DFT results

| Compound | Case | Functional | Remark | Result |
|---|---|---|---|---|
| hydroxylated α-cristobalite SiO2(101) (single silanols, 4.9 OH/nm²) | band of the O-H stretch of weakly hydrogen-bonded OH bonded to Si (2 modes per cell) at the reacting site before the step O-H* + SiMe2(NMe2)2 → O-SiMe(NMe2)2* + CH4, 1.6 nm² supercell | DFT-PBEsol | not checked against measurements; rough, from few k-points | in-plane infrared intensity Ix + Iy per cell 1100 km/mol |
| amorphous InGaZnO4 | O atom (bonded to 1 In, 1 Ga and 1 Zn; 2.63 Å from the defect) at interstitial H (charge -1; as H on metal; nearest metals Ga at 1.6 Å, Zn at 1.8 Å, Zn at 2.9 Å, Ga at 3.1 Å and Zn at 3.5 Å) | LAK on r2SCAN geometries | such values missed their lab check; a learned potential made the glass; usually not the lowest form at this charge; includes a lasting rearrangement of the glass | C_Q(¹⁷O) 4.08 MHz |